First-principles data

Ba2TeS4 [P21/m], Cl substituting for S (site 1 of 3), 1 in 16 | BLYP (remark: doubtful: the moment doesn't fit the electron count, so bands are partly filled on this k-mesh) | net spin moment of the cell 0.865 μB | largest spin moment on one atom 0.066 μB
ordered SnPtS$_{3.5}$Se$_{0.5}$ [Pm, No. 6], chlorine substitutional on sulfur (ClS) (site 7 of 7), 1 out of 14 | r²SCAN+D3(BJ) | net spin moment of the cell 1 μB | largest spin moment on one atom 0.404 μB
ordered Ga$_{0.25}$Al$_{0.75}$As [P3m1, No. 156], tin substitutional on gallium (SnGa) (site 2 of 2), doped with 25% tin | B3LYP (remark: doubtful) | net spin moment of the cell 0.500 μB | largest spin moment on one atom 0.088 μB
ordered Rb$_{0.8}$K$_{0.2}$F [Immm, No. 71], neutral fluorine-site vacancy (VF) (site 1 of 3), 30-atom host supercell | DFT (PBEsol) | net spin moment of the cell 1 μB | largest spin moment on one atom 0.020 μB
Ba$_{2}$Sc$_{2}$O$_{5}$ [C2/c, No. 15], nitrogen substitutional on oxygen (NO) (site 2 of 4), 1 out of 20 | r²SCAN+D3(BJ)-ATM | net spin moment of the cell 1 μB | largest spin moment on one atom 0.722 μB
Y$_{2}$SSeH$_{2}$ [P$\bar{3}$m1, No. 164], neutral hydrogen-site vacancy (VH), 54-atom host supercell | DFT (PBEsol) | net spin moment of the cell 1 μB | largest spin moment on one atom 0.067 μB
cinnabar-type HgSe [P3221], Mo substituting for Hg, 1 in 12 | r²SCAN+rVV10 (remark: doubtful: the moment doesn't fit the electron count, so bands are partly filled on this k-mesh) | net spin moment of the cell 2.333 μB | largest spin moment on one atom 1.991 μB
IrCoGa$_{2}$ [Fm$\bar{3}$m, No. 225], palladium substitutional on iridium (PdIr), 1 out of 8 | r2SCAN meta-GGA (remark: doubtful) | net spin moment of the cell 7.686 μB
YMnRuC$_{2}$ [I$\bar{4}$m2, No. 119], neutral ruthenium-site vacancy (VRu), 25-atom host supercell | HSE12 (remark: doubtful) | net spin moment of the cell 12.06 μB
Cd2SnO4 [Pbam], Ca substituting for Sn, 1 in 4 | HSE06 hybrid DFT (remark: doubtful) | net spin moment of the cell 0.499 μB | largest spin moment on one atom 0.115 μB
BaPbHgO$_{2}$Br$_{2}$ [Cm, No. 8], copper substitutional on mercury (CuHg), 1 out of 4 | r2SCAN meta-GGA | net spin moment of the cell 1 μB | largest spin moment on one atom 0.573 μB
K$_{5}$PtAuO$_{2}$ [P4/mmm, No. 123], neutral hydrogen in an interstitial position (H$_\text{i}$), 36-atom host supercell | DFT (PBEsol) | net spin moment of the cell 1.032 μB | largest spin moment on one atom 0.143 μB
caesium trifluoromethoxide (CsCOF$_{3}$) [P2$_{1}$/c, No. 14], aluminum substitutional on carbon (AlC), doped with 12.5% aluminum | DFT-LDA | net spin moment of the cell 1 μB | largest spin moment on one atom 0.813 μB
CuCr$_{4}$AlSe$_{8}$ [F$\bar{4}$3m, No. 216], iodine substitutional on selenium (ISe) (next to 3 Cr and 1 Cu), doped with 6.25% iodine | DFT (PBEsol) (remark: doubtful: the moment doesn't fit the electron count, so bands are partly filled on this k-mesh) | net spin moment of the cell 24.12 μB | largest spin moment on one atom 2.969 μB
AgNCO [Cmcm, No. 63], silicon substitutional on oxygen (SiO), doped with 8.33% silicon | TASK | net spin moment of the cell 1.998 μB | largest spin moment on one atom 0.362 μB
FeSO4F [C2/c], Br substituting for O (site 1 of 2), 1 in 16 | TPSS (remark: not the ground state) | net spin moment of the cell 19 μB | largest spin moment on one atom 4.047 μB
Ga$_{2}$S$_{2}$Te [I4$_{1}$md, No. 109], calcium substitutional on gallium (CaGa), doped with 25% calcium | AM05 | net spin moment of the cell 1 μB | largest spin moment on one atom 0.232 μB
AlB$_{2}$N$_{3}$, oxygen substitutional on nitrogen (ON) in a sheet, doped with 8.33% oxygen | DFT (PBEsol) (remark: doubtful: the moment doesn't fit the electron count, so bands are partly filled on this k-mesh) | net spin moment of the cell 0.621 μB | largest spin moment on one atom 0.013 μB
Na2MnTeO6 [R3], V substituting for Mn, 1 in 4 | r2SCAN meta-GGA | net spin moment of the cell 10 μB | largest spin moment on one atom 2.638 μB
silicon (Si) [C2/m, No. 12], substitutional aluminum (AlSi) (site 1 of 4), doped with 2.08% aluminum | r2SCAN meta-GGA (remark: doubtful) | net spin moment of the cell 0.249 μB | largest spin moment on one atom 0.023 μB
CaTiGe2O7 [C2], F substituting for O (site 2 of 4), 1 in 21 | r2SCAN meta-GGA | net spin moment of the cell 1 μB | largest spin moment on one atom 0.443 μB
SnPS$_{3}$, thallium substitutional on tin (TlSn) in a sheet, doped with 16.7% thallium | vdW-DF (remark: doubtful) | net spin moment of the cell 0.484 μB | largest spin moment on one atom 0.046 μB
CsLiHgTe$_{2}$ [I$\bar{4}$m2, No. 119], manganese substitutional on lithium (MnLi), 1 out of 5 | r²SCAN+rVV10 (remark: doubtful: the moment doesn't fit the electron count, so bands are partly filled on this k-mesh) | net spin moment of the cell 5.111 μB | largest spin moment on one atom 4.501 μB
ordered In$_{0.25}$Al$_{0.75}$N [Pm, No. 6], oxygen substitutional on nitrogen (ON) (site 2 of 8), 1 out of 16 | r2SCAN meta-GGA | net spin moment of the cell 0.926 μB | largest spin moment on one atom 0.110 μB
KLuO$_{2}$ [P6$_{3}$/mmc, No. 194], neutral hydrogen in an interstitial position (H$_\text{i}$), 32-atom host supercell | DFT (PBEsol) | net spin moment of the cell 0.938 μB | largest spin moment on one atom 0.077 μB
MnFe2ZnN [P4/mmm], neutral Fe-on-Zn antisite, 30-atom cell | HSE03 | net spin moment of the cell 54.48 μB | largest spin moment on one atom 3.469 μB
Ga$_{6}$N$_{5}$P [R3, No. 146], neutral nitrogen-site vacancy (VN) (site 1 of 3), 24-atom host supercell | r²SCAN+D4 | net spin moment of the cell 1 μB | largest spin moment on one atom 0.088 μB
NaScIn$_{2}$Cl$_{6}$ [R3, No. 146], neutral indium self-interstitial (In$_\text{i}$), 30-atom host supercell | r2SCAN meta-GGA | net spin moment of the cell 1 μB | largest spin moment on one atom 0.146 μB
tetragonal strontium hafnate, ruthenium substitutional on hafnium (RuHf), 1 out of 6 | r²SCAN+rVV10 | net spin moment of the cell 2 μB | largest spin moment on one atom 1.270 μB
Al$_{3}$BP$_{2}$As$_{2}$ [R3m, No. 160], neutral boron-site vacancy (VB), 32-atom host supercell | DD-r²SCANH (remark: doubtful) | net spin moment of the cell 0.496 μB | largest spin moment on one atom 0.061 μB
Cd4MnS5 [I-4], Se substituting for S (next to 3 Cd and 1 Mn), 1 in 15 | r2SCAN meta-GGA | net spin moment of the cell 15 μB | largest spin moment on one atom 4.365 μB
orthorhombic MgGeN2 [Pna21], B substituting for Ge, 1 in 8 | r2SCAN meta-GGA | net spin moment of the cell 1 μB | largest spin moment on one atom 0.343 μB